PBEsol run on LuZr intermetallic (Cm, #8), (010) surface plane, 4.9 Å film finished: density of states within about 0.2 eV of the Fermi level = 1.576 states/eV per atom
HSE06 run on Zn2STe (P3m1, #156), (11-20) surface plane, 4.0 Å film finished: ionization potential = 6.5 eV
PET-OMAD-S (machine-learned potential) run on AlCu (R-3m), Zn substituting for Al, 1 in 16 finished: substitution energy = 0.1 eV
LDA run on SiGe (Cm, #8) finished: calculated widest gap near the Fermi level = 0.562 eV, calculated gap between filled and empty levels = 0.562 eV [experimental value: Si0.5Ge0.5 (alloy, amorphous): optical gap = 1.43 eV (film, hydrogenated a-Si,Ge:H, about 50 at.% Ge, magnetron sputtered, Tauc plot)]
SevenNet-l3i5 (machine-learned potential) run on HfPd2 (I4/mmm), neutral Pd vacancy, under +2.4% of biaxial strain in the (001) plane, 27-atom cell, Pd-rich finished: formation energy = 1.9 eV
PBE+D3 run on cubic Rb2S, (111) surface plane, 18.1 Å film (remark: doubtful: it includes the strain energy of another functional's geometry) finished: surface energy = 0.3 J/m²
PBE run on SnGe2 (tin germanide) (P-3m1, #164) finished: volume = 28 Å³ per atom
r²SCAN run on D022 Al3Ti, neutral Al vacancy defect (VAl) (site 2 of 2), 36-atom cell finished: density of states within about 0.4 eV of the Fermi level = 0.481 states/eV per atom
PBEsol run on Ba2YNbO6, (110) film, about 9 Å thick, with Te for the outermost O (remark: doubtful) finished: density of states within about 0.2 eV of the Fermi level = 0.406 states/eV per atom
r²SCAN run on MoPt2-type Pt2V (Immm, #71), (010) surface plane, 9.6 Å film finished: density of states within about 0.2 eV of the Fermi level = 1.081 states/eV per atom
PBE run on GeSi3 (Cmcm, #63) finished: volume = 21 Å³ per atom
PBE run on O3-type NaCrS2 (R-3m), (11-20) surface, 3.5 Å film finished: largest spin moment on one atom = 2.904 μB
PBEsol run on CdZnAsI (R3m), (11-20) surface, 8.9 Å film finished: ionization potential = 5.2 eV
MACE-MPA-0 (machine-learned potential) run on Ti5RuAl10 (P4mm) finished: shear modulus (Hill average) = 71.46 GPa, Young's modulus (Hill average) = 181.4 GPa, elastic constant C11 = 185.0 GPa, elastic constant C12 = 106.0 GPa, elastic constant C13 = 98.39 GPa, elastic constant C33 = 202.3 GPa
EAM (force field) run on Ni3Al4 intermetallic (C2/m, #12) finished: shear modulus (Hill average) = 42.03 GPa, Young's modulus (Hill average) = 114.2 GPa
MS2 run on α-cristobalite SiO2, (100) surface plane, 10.1 Å film finished: electron affinity = 4.1 eV [experimental value: SiO2 (amorphous): electron affinity = 0.9 eV (298 K)]
PBE run on ZrWN2 (P-6m2) finished: volume = 13 Å³ per atom
PBEsol run on CdHgTe2 (cadmium mercury telluride), (11-20) slab, about 9 Å thick ({110} on the underlying cubic axes), with S for the outermost Te finished: ionization potential = 5.4 eV
PBE run on Ir3Pt (Cmmm) finished: density of states within about 0.4 eV of the Fermi level = 1.234 states/eV per atom
PBE run on Co2Si-type Ni2Ge, (100) surface plane, 5.2 Å film finished: surface energy = 1.2 J/m²
PBEsol run on CuGaI4 (I-4), Sn substituting for Ga, 1 in 5 finished: net spin moment of the cell = 1 μB, largest spin moment on one atom = 0.150 μB
PBE run on HfZrO4 (hafnium zirconium oxide) (P21/m, #11) finished: lattice constant a = 6.379 Å, lattice constant b = 3.613 Å, lattice constant c = 6.382 Å, density = 8.074 g/cm³, mean distance to the nearest neighbour = 2.075 Å, β of the conventional cell = 111.1 °
revTPSS run on NiAs-type BiNi (P63/mmc, #194) finished: density of states within about 0.4 eV of the Fermi level = 0.627 states/eV per atom
PBEsol run on SrRu2As2 (strontium ruthenium arsenide) (I4/mmm, #139), (100) surface plane, 8.3 Å film finished: work function = 4.1 eV